orthorhombic NiSbTe (#31) was studied in PET-OMat-S (machine-learned potential), where its lowest zone-centre optic mode frequency (negative when imaginary) equals 72.65 cm^-1. Within HSE06 hybrid DFT, ScGe2SbSe2S3 (Cm) is found to have a mass per unit volume of 4.248 g/cm3, a ⟨d_NN⟩ of 2.485 Å, an a of 12.50 Å, a lattice parameter b of 5.508 Å, a unit-cell parameter c of 8.787 Å and an angle β between the conventional lattice vectors a and c of 133.0 °. Within mTASK, monoclinic ZrMo₂O₈ (#12) is found to have a calculated energy gap of 4.05 eV. Within vdW-DF-C09, tetragonal Na₃Cd₂Cl₇ (#139) is found to have a conduction-band effective mass of 0.46 m₀. Within GGA-PBEsol, rhombohedral Y₂PTe (#166) is found to have an elastic tensor component C13 of 55.57 GPa, an elastic tensor component C33 of 127.0 GPa, an elastic tensor component C44 of 65.89 GPa, an intraband plasma frequency ω_p (isotropic average) of 3.995 eV, a bare in-plane plasma frequency ω_p,ab of 4.508 eV and a ħω_p,c of 2.691 eV. rhombohedral CdGaF₆ (#148) was studied in r2SCAN meta-GGA (remark: doubtful), where its mass per unit volume equals 4.696 g/cm3, its ⟨d_NN⟩ equals 1.918 Å, its a equals 5.082 Å, its unit-cell parameter c equals 14.04 Å and its average nearest-neighbor distance at the 6-coordinate Ga site equals 1.884 Å. Within SCAN, orthorhombic PtRh₃ (#65) is found to have a DOS within ~0.2 eV of E_F of 1.416 states/eV per atom and a Fermi velocity averaged over the Fermi surface of 4.273 10⁵ m/s. Within r2SCAN+D3(BJ), hexagonal RbCaCO₃F (#187) (fixed RbSrCO₃F cell) (remark: without LO-TO splitting) is found to have a highest optical phonon frequency at Γ of 1447 cm^-1. tetragonal Na₂AgPO₄ (#121) was studied in GGA-PBEsol, where its conduction-band effective mass equals 0.46 m₀. Within HSE06 hybrid DFT, monoclinic Sc₂V₂O₇ (#12) is found to have a maximum spin magnetic moment on a single atom of 0.872 Bohr magnetons. Within PBEsol+D3(BJ)-ATM, cubic CdSnF₆ (#225) is found to have an ε_s of 5.4. rhombohedral HgGa₄P₄Te (#160) (biaxial ε_∥ = -1.2%, (0001) plane) was studied in r2SCAN meta-GGA, where its cell volume per atom equals 22.2 Å^3/atom. Within r2SCAN meta-GGA, Pd7Sb (Fm-3m) is found to have a lowest zone-centre optic mode frequency (negative when imaginary) of 37.56 cm^-1, a λ_e-ph of 0.358 and a conduction-electron mean free path at 300 K of 3.649 nm. Within r2SCAN meta-GGA, monoclinic Cu₂CdSiSeTe₃ (#8) (remark: doubtful) is found to have a conduction-band effective mass of 0.10 m₀. Within GGA-PBEsol, orthorhombic NbPd₂ (#71) ((100) biaxial strain, ε_∥ = -3%, ε_⊥ = 0) is found to have a lowest zone-centre optic mode frequency (negative when imaginary) of 157.2 cm^-1. Within PBEsol+DMFT, TaVAu6 (Cmmm) is found to have a maximum dynamically screened moment of a d shell in the paramagnetic state of 3.003 Bohr magnetons and an instantaneous d-shell moment (maximum over sites) of 3.260 Bohr magnetons. Within GGA-PBEsol, trigonal BaLaAg₂Sb₂ (#164) is found to have a basal-plane ρλ of 21.75 10⁻¹⁶ Ω m², a Poisson's ratio (Voigt–Reuss–Hill average) of 0.280, a polycrystalline longitudinal sound velocity of 3.601 km/s, a shear sound speed (polycrystalline) of 1.990 km/s and a θ_D from elastic constants of 217.0 K. trigonal ZrTi₂Pd₃Si₃ (#156) was studied in HSE06 hybrid DFT, where its mass per unit volume equals 6.351 g/cm3, its ⟨d_NN⟩ equals 2.519 Å, its a equals 4.173 Å, its unit-cell parameter c equals 10.24 Å and its average nearest-neighbor distance at the 8-coordinate Pd site equals 2.557 Å. Within r2SCAN meta-GGA, tetragonal MoNiGa (#107) (fixed TaNiGa cell) is found to have a ⟨d_NN⟩ of 2.551 Å and an average nearest-neighbor distance at the 14-coordinate Mo site of 2.842 Å. trigonal Ti₃Se₅Te (#156) was studied in HSE06+D3(BJ), where its DOS within ~0.2 eV of E_F equals 0.175 states/eV per atom. Within HSE06 hybrid DFT, B2 TiRu (#221) (shear strain of +2.25% between the [001] and [110] directions) is found to have a calculated energy gap of 0.00 eV. Experiment gives unstrained TiRu (B2, Pm-3m) a band gap of 0 eV (a metal, no gap). hexagonal ScInSe₂ (#194) (biaxial ε_∥ = -2%, (0001) plane) was studied in r2SCAN meta-GGA, where its total energy per atom referenced to zero strain equals 6.085 meV atom⁻¹ and its direction-averaged in-plane stress σ_ip (positive for tension) equals -1.982 GPa. Within HISS, trigonal Co₂Al₂Si (#164) ([0001] axis strained uniaxially by +2%) is found to have a DOS within ~0.2 eV of E_F of 0.380 states/eV per atom, a total energy per atom referenced to zero strain of 3.650 meV atom⁻¹ and a uniaxial tensile stress (negative in compression) of 5.010 GPa. cubic antiperovskite Mg₃NAs was studied in vdW-DF, where its cell volume per atom equals 15.9 Å^3/atom.